Compound  Symmetry  Case  Functional  Remark  Result
monoclinic ordered Cs2Te0.5S2.5  No. 11  -  DFT (r2SCAN)  -  formation energy from the elements -0.9 eV per atom
trigonal K3Ni3GeTa3O17  No. 156  -  DFT (r2SCAN)  -  volume 11 Å^3/atom
rhombohedral CsGeI3 (11-20)  No. 160  -  DFT (r2SCAN)  may be polar  surface energy γ 0.4 J m-2
monoclinic ScInHfS5  No. 15  -  r2SCAN+rVV10  -  net magnetic moment μ 0.0 Bohr magnetons per atom
monoclinic LiCa6Ni3O12  No. 5  -  DFT (r2SCAN)  -  crystallographic density D_x 4.06 g cm⁻³; energy above the convex hull of competing phases 72 meV/atom; cohesive energy E_c 5.09 eV per atom
monoclinic PtMoO5 (0 1 0)  No. 14  -  DFT (r2SCAN)  -  surface energy γ 1.0 J m-2
CsCoO2  Fdd2  -  r2SCAN+U  -  theoretical VBM–CBM gap 1.6 eV
Cs5KAsI3  P1  no spin  DFT (r2SCAN)  -  volume 65 Å^3/atom